Calculated properties

| formula | space group | case | functional | calculated band gap [eV] |
|---|---|---|---|---|
| Pd$_2$KO$_3$ | No. 166 | (0001) biaxial strain, ε = +1% | SCAN | 0.5 |
| Ta$_3$RuO$_8$ | No. 8 | at 6 GPa | rev-vdW-DF2 | 0.0 |